Simulation summary

Crystal; Space group; Case; Functional; Theoretical band-gap energy [eV]
ZrPd7As2; I4/mmm, No. 139; (100) surface plane, 8.1 Å slab; r2SCAN; 0.00
bismuth selenochloride; Pnma, No. 62; -; WC; 1.58
IrCoPtAl; P4mm, No. 99; -; PBEsol; 0.00
Ca2MoO5; C2, No. 5; (100) surface plane, 4.3 Å slab; HSE06; 3.85
PtB; -; (11-20) film, about 9 Å thick, with Ag for the outermost Pt; HSE06; 0.00
Sr4Cu4SbAs3; I4mm, No. 107; -; PBEsol; 0.00
Rb2NaRhCl6; P-3m1, No. 164; -; LDA; 1.67
Cr4Ru; I4/m, No. 87; -; HSE12s; 0.00